| formula | space group | system | lab value | functional | remark | result |
|---|---|---|---|---|---|---|
| tetragonal Ge2N4Si | I-42d, #122 | -2% uniaxial strain along [001] | - | G0W0+BSE | - | reflectivity at 589 nm 14.42 %; real part of the complex refractive index at 589 nm 2.224 |
| monoclinic tantalum diarsenide | C2/m, #12 | +0.75% shear strain between [010] and [001] | - | mBJ | - | reflectivity at 589 nm 47.98 %; real part of the complex refractive index at 589 nm 4.792; imaginary part of the refractive index at 589 nm 1.818; real part of the complex refractive index at 193 nm 1.733; imaginary part of the refractive index at 193 nm 2.786 |
| tetragonal GeMn2W | P4/mmm, #123 | +2.25% biaxial strain in the (001) plane, other dimensions held | - | WC | - | reflectivity at 589 nm 60.10 %; real part of the complex refractive index at 589 nm 3.579; imaginary part of the refractive index at 589 nm 3.861; real part of the complex refractive index at 193 nm 1.462; imaginary part of the refractive index at 193 nm 2.763 |
| tetragonal Cd3PbS3Se | P4/mmm, #123 | - | - | LAK | - | reflectivity at 589 nm 30.59 %; real part of the complex refractive index at 589 nm 3.452; imaginary part of the refractive index at 589 nm 0.271; real part of the complex refractive index at 193 nm 1.364; imaginary part of the refractive index at 193 nm 1.557 |
| Ba2AgB2O6 | C2/m | - | - | GGA-PBEsol | - | reflectivity at 589 nm 9.333 %; real part of the complex refractive index at 589 nm 1.847; imaginary part of the refractive index at 589 nm 0.209; real part of the complex refractive index at 193 nm 2.358; imaginary part of the refractive index at 193 nm 0.431 |
| orthorhombic CdPb2S4Sn | Pmm2, #25 | - | - | r²SCAN | - | reflectivity at 589 nm 43.39 %; real part of the complex refractive index at 589 nm 4.262; imaginary part of the refractive index at 589 nm 1.558; real part of the complex refractive index at 193 nm 1.123; imaginary part of the refractive index at 193 nm 1.707 |
| monoclinic AgAuS2 | C2/m, #12 | +2.25% biaxial strain in the (010) plane | - | rev-vdW-DF2 | - | reflectivity at 589 nm 43.78 %; real part of the complex refractive index at 589 nm 2.746; imaginary part of the refractive index at 589 nm 2.346; real part of the complex refractive index at 193 nm 1.520; imaginary part of the refractive index at 193 nm 1.839 |
| monoclinic Br7STa3 | Cm, #8 | - | - | OFR2 | - | reflectivity at 589 nm 25.70 %; real part of the complex refractive index at 589 nm 3.007; imaginary part of the refractive index at 589 nm 0.364; real part of the complex refractive index at 193 nm 2.623; imaginary part of the refractive index at 193 nm 1.397 |
| Pb2HfNbSe6 | P4/mmm | - | - | SOGGA | - | reflectivity at 589 nm 47.27 %; real part of the complex refractive index at 589 nm 2.923; imaginary part of the refractive index at 589 nm 2.604; real part of the complex refractive index at 193 nm 1.335; imaginary part of the refractive index at 193 nm 1.584 |
| orthorhombic AlGaV4 | Cmmm, #65 | - | - | GGA-PBEsol | - | reflectivity at 589 nm 54.12 %; real part of the complex refractive index at 589 nm 4.060; real part of the complex refractive index at 193 nm 1.763; imaginary part of the refractive index at 193 nm 2.279 |
| tetragonal Al2SSe2 | I41md, #109 | at 2 GPa | - | HSE06+BSE | - | reflectivity at 589 nm 17.00 %; real part of the complex refractive index at 589 nm 2.403 |
| hexagonal strontium oxide | P63/mmc, #194 | -1% biaxial strain in the (11-20) plane | unstrained SrO (rock-salt, Fm-3m): refractive index = 1.87 (at 589 nm) | SCAN | - | reflectivity at 589 nm 10.87 %; real part of the complex refractive index at 589 nm 1.984; imaginary part of the refractive index at 589 nm 0.000; real part of the complex refractive index at 193 nm 1.805; imaginary part of the refractive index at 193 nm 1.012 |
| tetragonal Cd3MnS3Se | P4/mmm, #123 | - | - | r²SCAN | not the ground state | reflectivity at 589 nm 26.36 %; real part of the complex refractive index at 589 nm 3.108; real part of the complex refractive index at 193 nm 1.491; imaginary part of the refractive index at 193 nm 1.924 |
| Hf2IrRhCo2Ga2 | P-4m2 | - | - | BEEF-vdW | - | reflectivity at 589 nm 49.02 %; real part of the complex refractive index at 589 nm 3.865; imaginary part of the refractive index at 589 nm 2.580; real part of the complex refractive index at 193 nm 1.648; imaginary part of the refractive index at 193 nm 2.267 |
| hexagonal GeNa2SnZn2 | P-6m2, #187 | - | - | AM05 | - | reflectivity at 589 nm 44.75 %; real part of the complex refractive index at 589 nm 3.797; imaginary part of the refractive index at 589 nm 2.117; real part of the complex refractive index at 193 nm 0.513; imaginary part of the refractive index at 193 nm 1.771 |
| monoclinic Cl2HgSSb2Se | Cm, #8 | - | - | GGA-PBEsol | - | reflectivity at 589 nm 36.39 %; real part of the complex refractive index at 589 nm 3.535; imaginary part of the refractive index at 589 nm 1.290; real part of the complex refractive index at 193 nm 1.058; imaginary part of the refractive index at 193 nm 1.723 |
| tetragonal AlGaNi3W | P4mm, #99 | - | - | GGA-PBEsol | - | reflectivity at 589 nm 49.18 %; real part of the complex refractive index at 589 nm 3.253; imaginary part of the refractive index at 589 nm 2.742; real part of the complex refractive index at 193 nm 1.804; imaginary part of the refractive index at 193 nm 2.656 |